1. AgGaCl₃Br (#1): SevenNet-0+D3(BJ) (machine-learned potential) formation enthalpy -1.01 eV atom⁻¹
2. LaPbSbO₆ (#149): BLYP formation enthalpy -1.85 eV atom⁻¹
3. InGa₅AlSb₇ (#160): PET-MAD-S 1.6 (machine-learned potential) formation enthalpy -0.23 eV atom⁻¹
4. Ba₅Sb₄ (#64): MS-PBEl formation enthalpy -1.12 eV atom⁻¹
5. CaYPd2 (P4/mmm): LDA (remark: doubtful: it includes the strain energy of another functional's geometry) formation enthalpy -0.78 eV atom⁻¹
6. Lu₂MnNi₃Ge₄ (#21): r2SCAN (remark: doubtful: a missing or small moment may come from starting with too little spin, or none) formation enthalpy -0.55 eV atom⁻¹
7. Ca2Au (Cmce): PBEsol formation enthalpy -0.46 eV atom⁻¹
8. Pd5SiAs (P4/mmm): PBEsol formation enthalpy -0.44 eV atom⁻¹
9. cesium auride (CsAu) (#63): optB88-vdW (remark: doubtful: it includes the strain energy of another functional's geometry) formation enthalpy -0.45 eV atom⁻¹
10. Heusler CeAu₂In: HSE06 (remark: doubtful: it includes the strain energy of another functional's geometry) formation enthalpy -0.90 eV atom⁻¹
11. K2YScTe4 (P2/m): r2SCAN formation enthalpy -1.58 eV atom⁻¹
12. TaNb₂WO₆ (#146): LDA (remark: doubtful: it includes the strain energy of another functional's geometry) formation enthalpy -2.37 eV atom⁻¹